Computed values

polar orthorhombic (Pca21) ZrO2 with Ti on 6.25% of the cation sites, clamped to the polar phase's (111) plane at -2% biaxial strain, in its own lowest orientation, one quasi-random Zr30Ti2O64 cell | r2SCAN+rVV10 | mean Bader charge of Ti: 2.35 e | mean Bader charge of Zr: 2.69 e | mean Bader charge of O: -1.33 e
polar orthorhombic (Pca21) HfO2 with Ti on 6.25% of the cation sites, (111) epitaxial film, 0% biaxial strain, alloy modeled by one Hf30Ti2O64 SQS | r2SCAN+rVV10 | mean Bader charge of Ti: 2.36 e | mean Bader charge of Hf: 2.73 e | mean Bader charge of O: -1.35 e
Ti-substituted Pbca Hf0.5Zr0.5O2 (antipolar orthorhombic), Ti/(all cations) = 6.25%, polar-phase (111) in-plane lattice, ε∥ = +2%, this phase in its lowest-energy epitaxial orientation, single quasirandom Hf15Zr15Ti2O64 supercell | r2SCAN+rVV10 | mean Bader charge of Ti: 2.35 e | mean Bader charge of Hf: 2.73 e | mean Bader charge of Zr: 2.69 e | mean Bader charge of O: -1.34 e
Ti-substituted Hf0.5Zr0.5O2 (monoclinic, P21/c) with a Ti cation fraction of 6.25%, zero external stress, random alloy modelled by one Hf15Zr15Ti2O64 SQS | r2SCAN+rVV10 | mean Bader charge of Ti: 2.35 e | mean Bader charge of Hf: 2.72 e | mean Bader charge of Zr: 2.68 e | mean Bader charge of O: -1.34 e